formula, case, theory, remark, electron affinity (EA) [eV]
NbOBrI, "nanosheet, both in-plane lattice constants changed by +0.75%", DFT (PBE), -, 4.5
Bi₃SbS₃Te₃, nanosheet, DFT (PBE), doubtful, 4.9
Sn2SeTe, "sheet, +1% biaxial strain in its plane", r2SCAN meta-GGA, "doubtful: the k-points may have missed a band edge, or a crossing of bands", 3.4
WMoS₄ (tungsten molybdenum sulfide), nanosheet, DFT (PBE), -, 4.1
In₂SeS, nanosheet, HSE06@PBE, doubtful, 4.0
CdI2, sheet, DFT (PBEsol), -, 3.8
BiSbSe₃, "nanosheet, uniaxial Δa/a0 = -1%, with a the shortest lattice vector", DFT (PBEsol), -, 5.0
ZrSe2, sheet, HSE06 hybrid DFT, -, 4.9